Simulation summary

crystal & symmetry & case & theory & result \\
\hline
Rh$_{2}$Ru$_{3}$Sc$_{6}$ & Immm & - & GGA-PBEsol & density of electronic states g(E) within roughly 0.4 eV on either side of the Fermi level 0.571 states/eV per atom \\
HgMn$_{4}$O$_{5}$ & I4/m & magnetic ordering: ferromagnetic & PBEsol+SOC & density of electronic states g(E) within roughly 0.4 eV on either side of the Fermi level 0.321 states/eV per atom; largest atomic spin magnetic moment 4.324 μB; largest magnitude of the atomic orbital moment μ$_{L}$ 0.004 μB \\